Simulation summary

Crystal; Case; Method; Theoretical bandgap energy [eV]; observed
cubic BTO; at p = 1.5 GPa; GW (G₀W₀@PBE); 3.03; BaTiO3 (Pm-3m) at ambient pressure: band gap 3.41 eV (thermal gap from high-temperature equilibrium conductivity (above 600 C), conductivity minimum vs PO2)